## substitutionally Al-doped w-CdS (P6_3mc), Al on 6.25% of the Cd sites, 1.2×10²¹ cm⁻³, periodic array of neutral dopants, at the undoped r2SCAN+rVV10 lattice, no spin-orbit coupling
DFT-r2SCAN results
remark: the same calculation in HSE06 missed its lab check
conduction-electron optical mass m_opt: 0.517 mₑ
bare plasma frequency ω_p: 1.83 eV

## indium gallium oxide (amorphous, 3 In per 1 Ga), O atom (bonded to 4 In at 2.08 to 2.23 Å), defect-free, quenched sample 5
DFT-r2SCAN results
remark: such values missed their lab check; a learned potential made the glass; the sign means little, as η is near 1
¹⁷O QCC (C_Q): 0.72 MHz
asymmetry η_Q of the quadrupole coupling tensor: 0.98

## Rh (space group Fm-3m), brittle cleavage along a (111) sheet of Au solutes occupying Rh lattice sites, 4.0 Au per nm² or 1 per 4 primitive cells of the plane, neutral cell, cut between atomic planes 2.19 Å apart, with Au on the relaxed surface after cleaving
DFT-r2SCAN results
remark: r2SCAN probably overstates the clean faces' magnetism
vacuum work function (of the face with Au): 5.23 eV

## HfS2 (P-3m1) with As on 2.08% of the S sites (6.2×10²⁰ cm⁻³), bulk layered crystal, periodic array of neutral dopants, at the undoped r2SCAN+rVV10 lattice, no spin-orbit coupling
TASK on r2SCAN+rVV10 geometries results
remark: not checked against measurements
change in energy on doping of the lowest minority-spin level arising from the splitting of the conduction band edge: -0.005 eV
weight of the conduction band minimum (CBM) state in its lowest split level, minority spin: 88 %
change in energy with doping of the next-to-lowest level split from the bottom of the conduction band, for minority spin: 0.191 eV
spectral weight of the second-lowest-energy component of the split conduction band minimum in the minority-spin channel: 8 %